DFT results

## RbNaZrO3 (C2/c)
r²SCAN shifted to the HSE06 gap results
optical absorption edge at 1 μm⁻¹ (direct transitions only): 5.88 eV
computed blueshift of the absorption onset from the bandgap: 0.53 eV
optical absorption edge at 10 μm⁻¹ (direct transitions only): 6.20 eV
linear absorption coefficient (direct transitions, 589 nm): 0.00 per μm
photovoltaic efficiency limit of a 0.5 μm film from direct optical transitions: 0.0 %

## K2BO2(OH) (Pnma, No. 62)
r²SCAN shifted to the HSE06 gap results
optical absorption edge at 1 μm⁻¹ (direct transitions only): 6.08 eV
computed blueshift of the absorption onset from the bandgap: 0.78 eV
optical absorption edge at 10 μm⁻¹ (direct transitions only): 8.22 eV
linear absorption coefficient (direct transitions, 589 nm): 0.00 per μm
photovoltaic efficiency limit of a 0.5 μm film from direct optical transitions: 0.0 %

## Tl2HgZnCl6 (C2/m)
r²SCAN+rVV10 shifted to the HSE06 gap results
optical absorption edge at 1 μm⁻¹ (direct transitions only): 3.53 eV
computed blueshift of the absorption onset from the bandgap: 0.67 eV
optical absorption edge at 10 μm⁻¹ (direct transitions only): 4.27 eV
linear absorption coefficient (direct transitions, 589 nm): 0.00 per μm
photovoltaic efficiency limit of a 0.5 μm film from direct optical transitions: 1.0 %

## C6H13ClN2 (Cmc21)
r²SCAN+rVV10 shifted to the HSE06 gap results
optical absorption edge at 1 μm⁻¹ (direct transitions only): 6.41 eV
computed blueshift of the absorption onset from the bandgap: 0.16 eV
optical absorption edge at 10 μm⁻¹ (direct transitions only): 7.19 eV
linear absorption coefficient (direct transitions, 589 nm): 0.00 per μm
photovoltaic efficiency limit of a 0.5 μm film from direct optical transitions: 0.0 %

## SrCuCoF6 (C2, No. 5)
r²SCAN+U shifted to the HSE06 gap results
optical absorption edge at 1 μm⁻¹ (direct transitions only): 3.56 eV
computed blueshift of the absorption onset from the bandgap: 0.03 eV
optical absorption edge at 10 μm⁻¹ (direct transitions only): 7.10 eV
linear absorption coefficient (direct transitions, 589 nm): 0.00 per μm
photovoltaic efficiency limit of a 0.5 μm film from direct optical transitions: 0.6 %

## C16H14O2 (P21)
r²SCAN+rVV10 shifted to the HSE06 gap results
optical absorption edge at 1 μm⁻¹ (direct transitions only): 3.88 eV
computed blueshift of the absorption onset from the bandgap: 0.00 eV
optical absorption edge at 10 μm⁻¹ (direct transitions only): 3.90 eV
linear absorption coefficient (direct transitions, 589 nm): 0.00 per μm
photovoltaic efficiency limit of a 0.5 μm film from direct optical transitions: 0.1 %

## K2ReF8 (Pnma)
r²SCAN shifted to the HSE06 gap results
optical absorption edge at 1 μm⁻¹ (direct transitions only): 5.66 eV
computed blueshift of the absorption onset from the bandgap: 2.41 eV
optical absorption edge at 10 μm⁻¹ (direct transitions only): 7.08 eV
linear absorption coefficient (direct transitions, 589 nm): 0.00 per μm
photovoltaic efficiency limit of a 0.5 μm film from direct optical transitions: 0.0 %

## Tl3ReClF6 (P4/mbm, No. 127)
r²SCAN shifted to the HSE06 gap results
optical absorption edge at 1 μm⁻¹ (direct transitions only): 4.27 eV
computed blueshift of the absorption onset from the bandgap: 0.75 eV
optical absorption edge at 10 μm⁻¹ (direct transitions only): 5.71 eV
linear absorption coefficient (direct transitions, 589 nm): 0.00 per μm
photovoltaic efficiency limit of a 0.5 μm film from direct optical transitions: 0.1 %

## Sr2CaPbS4 (P2/m, No. 10)
r²SCAN shifted to the HSE06 gap + SOC results
optical absorption edge at 1 μm⁻¹ (direct transitions only): 2.93 eV
computed blueshift of the absorption onset from the bandgap: 0.05 eV
optical absorption edge at 10 μm⁻¹ (direct transitions only): 3.42 eV
linear absorption coefficient (direct transitions, 589 nm): 0.00 per μm
photovoltaic efficiency limit of a 0.5 μm film from direct optical transitions: 5.4 %

## KTlMgBr4 (P21/m, No. 11)
r²SCAN shifted to the HSE06 gap + SOC results
optical absorption edge at 1 μm⁻¹ (direct transitions only): 4.70 eV
computed blueshift of the absorption onset from the bandgap: 0.09 eV
optical absorption edge at 10 μm⁻¹ (direct transitions only): 4.79 eV
linear absorption coefficient (direct transitions, 589 nm): 0.00 per μm
photovoltaic efficiency limit of a 0.5 μm film from direct optical transitions: 0.0 %

## delafossite copper scandium oxide (R-3m, No. 166)
r²SCAN shifted to the HSE06 gap results
optical absorption edge at 1 μm⁻¹ (direct transitions only): 3.65 eV
computed blueshift of the absorption onset from the bandgap: 0.05 eV
optical absorption edge at 10 μm⁻¹ (direct transitions only): 3.73 eV
linear absorption coefficient (direct transitions, 589 nm): 0.00 per μm
photovoltaic efficiency limit of a 0.5 μm film from direct optical transitions: 0.7 %

## TlCuF2 (P21/m, No. 11)
r²SCAN+rVV10 shifted to the HSE06 gap results
optical absorption edge at 1 μm⁻¹ (direct transitions only): 3.47 eV
computed blueshift of the absorption onset from the bandgap: 0.16 eV
optical absorption edge at 10 μm⁻¹ (direct transitions only): 3.76 eV
linear absorption coefficient (direct transitions, 589 nm): 0.00 per μm
photovoltaic efficiency limit of a 0.5 μm film from direct optical transitions: 1.3 %

## LuCuO2 (R-3m, No. 166)
r²SCAN shifted to the HSE06 gap results
optical absorption edge at 1 μm⁻¹ (direct transitions only): 4.08 eV
computed blueshift of the absorption onset from the bandgap: 0.17 eV
optical absorption edge at 10 μm⁻¹ (direct transitions only): 4.15 eV
linear absorption coefficient (direct transitions, 589 nm): 0.00 per μm
photovoltaic efficiency limit of a 0.5 μm film from direct optical transitions: 0.0 %

## C8H20AgBiI5N (P-1, No. 2)
r²SCAN+rVV10 shifted to the HSE06 gap results
optical absorption edge at 1 μm⁻¹ (direct transitions only): 3.54 eV
computed blueshift of the absorption onset from the bandgap: 0.05 eV
optical absorption edge at 10 μm⁻¹ (direct transitions only): 3.63 eV
linear absorption coefficient (direct transitions, 589 nm): 0.00 per μm
photovoltaic efficiency limit of a 0.5 μm film from direct optical transitions: 1.1 %

## C17H15ClO2S (P-1, No. 2)
r²SCAN+rVV10 shifted to the HSE06 gap results
optical absorption edge at 1 μm⁻¹ (direct transitions only): 4.34 eV
computed blueshift of the absorption onset from the bandgap: 0.17 eV
optical absorption edge at 10 μm⁻¹ (direct transitions only): 4.56 eV
linear absorption coefficient (direct transitions, 589 nm): 0.00 per μm
photovoltaic efficiency limit of a 0.5 μm film from direct optical transitions: 0.0 %

## Na2MgGeCl6 (R3, No. 146)
r²SCAN shifted to the HSE06 gap results
optical absorption edge at 1 μm⁻¹ (direct transitions only): 4.84 eV
computed blueshift of the absorption onset from the bandgap: 0.15 eV
optical absorption edge at 10 μm⁻¹ (direct transitions only): 4.88 eV
linear absorption coefficient (direct transitions, 589 nm): 0.00 per μm
photovoltaic efficiency limit of a 0.5 μm film from direct optical transitions: 0.0 %

## Lu3(SeO3)4F (P63, No. 173)
r²SCAN shifted to the HSE06 gap results
optical absorption edge at 1 μm⁻¹ (direct transitions only): 6.29 eV
computed blueshift of the absorption onset from the bandgap: 0.05 eV
optical absorption edge at 10 μm⁻¹ (direct transitions only): 6.35 eV
linear absorption coefficient (direct transitions, 589 nm): 0.00 per μm
photovoltaic efficiency limit of a 0.5 μm film from direct optical transitions: 0.0 %

## Sr2Bi4Ti5O18 (P1, No. 1)
r²SCAN shifted to the HSE06 gap + SOC results
optical absorption edge at 1 μm⁻¹ (direct transitions only): 4.31 eV
computed blueshift of the absorption onset from the bandgap: 0.49 eV
optical absorption edge at 10 μm⁻¹ (direct transitions only): 4.68 eV
linear absorption coefficient (direct transitions, 589 nm): 0.00 per μm
photovoltaic efficiency limit of a 0.5 μm film from direct optical transitions: 0.0 %

## Ba2GeS4 (Pnma, No. 62)
r²SCAN+rVV10 shifted to the HSE06 gap results
optical absorption edge at 1 μm⁻¹ (direct transitions only): 3.55 eV
computed blueshift of the absorption onset from the bandgap: 0.18 eV
optical absorption edge at 10 μm⁻¹ (direct transitions only): 4.30 eV
linear absorption coefficient (direct transitions, 589 nm): 0.00 per μm
photovoltaic efficiency limit of a 0.5 μm film from direct optical transitions: 1.1 %

## K3Tl(SO4)2 (P-3m1, No. 164)
r²SCAN shifted to the HSE06 gap results
optical absorption edge at 1 μm⁻¹ (direct transitions only): 5.42 eV
computed blueshift of the absorption onset from the bandgap: 0.11 eV
optical absorption edge at 10 μm⁻¹ (direct transitions only): 5.50 eV
linear absorption coefficient (direct transitions, 589 nm): 0.00 per μm
photovoltaic efficiency limit of a 0.5 μm film from direct optical transitions: 0.0 %

## Y4GeO8 (Pnma, No. 62)
r²SCAN shifted to the HSE06 gap results
optical absorption edge at 1 μm⁻¹ (direct transitions only): 5.71 eV
computed blueshift of the absorption onset from the bandgap: 0.70 eV
optical absorption edge at 10 μm⁻¹ (direct transitions only): 6.44 eV
linear absorption coefficient (direct transitions, 589 nm): 0.00 per μm
photovoltaic efficiency limit of a 0.5 μm film from direct optical transitions: 0.0 %

## Ra2Cu(PO4)2 (C2/m, No. 12)
r²SCAN shifted to the HSE06 gap results
optical absorption edge at 1 μm⁻¹ (direct transitions only): 4.18 eV
computed blueshift of the absorption onset from the bandgap: 0.03 eV
optical absorption edge at 10 μm⁻¹ (direct transitions only): 4.18 eV
linear absorption coefficient (direct transitions, 589 nm): 0.00 per μm
photovoltaic efficiency limit of a 0.5 μm film from direct optical transitions: 0.0 %

## C4H14Cl2N2 (P21/c, No. 14)
r²SCAN+rVV10 shifted to the HSE06 gap results
optical absorption edge at 1 μm⁻¹ (direct transitions only): 7.08 eV
computed blueshift of the absorption onset from the bandgap: 0.25 eV
optical absorption edge at 10 μm⁻¹ (direct transitions only): 7.26 eV
linear absorption coefficient (direct transitions, 589 nm): 0.00 per μm
photovoltaic efficiency limit of a 0.5 μm film from direct optical transitions: 0.0 %

## Tl2Mg(SeO3)2 (R-3m)
r²SCAN shifted to the HSE06 gap + SOC results
optical absorption edge at 1 μm⁻¹ (direct transitions only): 3.71 eV
computed blueshift of the absorption onset from the bandgap: 0.12 eV
optical absorption edge at 10 μm⁻¹ (direct transitions only): 4.28 eV
linear absorption coefficient (direct transitions, 589 nm): 0.00 per μm
photovoltaic efficiency limit of a 0.5 μm film from direct optical transitions: 0.5 %